First-principles data

clean W(110), (cyclopentadienyl)tris(dimethylamido)hafnium adsorbed on a full inhibitor layer of butanal (bound by butanal → C4H7O* + ½ H2; 4.0 per nm²), less one molecule per cell,, in-plane cell area 1.48 nm² / r²SCAN+rVV10 / shortest H–W distance between the molecule and the surface (H in the molecule, W in the surface): 2.27 Å / vertical position of the precursor's Hf atom relative to the topmost non-hydrogen atom of the unperturbed layer, positive above: 1.4 Å / net Bader charge on the adsorbed molecule: 0.08 e